Task: estimate the r²SCAN result for Sn in dilute solid solution in alpha-Al (remark: it replaces Al).
Answer: E_sol relative to the pure solute element 1.14 eV, solution energy at the solubility limit 1.14 eV, solute-induced volume change 11.0 Å³ per solute atom and maximum binding energy between the solute and a neighbouring vacancy 0.31 eV

Task: estimate the r²SCAN result for Al in dilute solid solution in cubic perovskite SrNbO₃ (remark: it replaces Nb; with a chemical potential of -0.12 eV for the replaced atom).
Answer: E_sol relative to the pure solute element -1.71 eV